Calculated properties

According to HSE, AlAsSZn (space group R3m) has a formation energy from the elements of -0.79 eV atom⁻¹.
According to HSE, Hf3Lu4Se12 (space group C2/m) has a computed minimum direct band gap of 2.36 eV and a computed band gap including spin-orbit coupling of 1.59 eV.
At the r²SCAN level, N10Zr9 (space group P6_3/mmc) shows a formation energy from the elements of -1.83 eV atom⁻¹.
At the r²SCAN level, MgN3Ta2 (space group P6_3/mcm) shows a shear modulus G of 220 GPa and a Young modulus of 529 GPa.
According to r²SCAN, TaNb (space group P42/mmc) has a crystal density of 12.28 g cm⁻³, a decomposition energy (negative if stable) of 76 meV per atom, a cohesive energy of 7.12 eV atom⁻¹ and a DOS at the Fermi level of 0.94 per eV per atom.
According to r²SCAN, C3Sr2 (space group I-43d) has an incompressibility of 59 GPa.
At the r2SCAN+rVV10 level, CaMgO12Pb2Te2 (space group Cmm2) shows a formation energy from the elements of -1.61 eV atom⁻¹.
According to r²SCAN, CoFeGe2 (space group P2_1) has a shear modulus G of 84 GPa and a Young modulus of 211 GPa.
At the r2SCAN+rVV10 level, N4PaSr4 (space group C2/m) shows a cell volume per atom of 20.4 Å3/atom.
At the r²SCAN level, Al2TaTi (space group P4/mmm) shows a cell volume per atom of 16.2 Å3/atom.
According to r2SCAN+U, Cr4O9Sb2 (space group C2/c) has a formation energy from the elements of -2.04 eV atom⁻¹.
According to r2SCAN+rVV10, SrMnGe (space group P4/nmm) has a shear modulus G of 37 GPa and a Young modulus of 88 GPa.
According to r2SCAN+U+rVV10, H4MnO6P2 (space group C2/c) has a computed band gap of 5.44 eV.
According to the study of doping limits (r2SCAN, against HSE06's band edges), NiRb2Se2 (space group Immm) has a p-type doping limit relative to the valence band maximum of -0.74 eV, an n-type doping limit below the conduction band minimum of 0.78 eV and a higher of the two doping limits, each measured into the gap from its band edge of 0.78 eV.
According to r²SCAN, the (101) surface of TiFeCo2 (space group P4/mmm) has an electron work function of 4.32 eV.
According to GGA-PBEsol, the (210) facet of Nb4S4Si (space group I4/mcm) has an electron work function of 5.43 eV.